Simulation summary

formula; case; theory; remark; shortest H nearest-neighbour distance [Å]; distance from hydrogen to the furthest atom in its first coordination sphere [Å]
hexagonal CdH₂O₂; under biaxial strain of -0.8% in the (0001) plane; PBE+D3(BJ); doubtful; 0.983; 0.983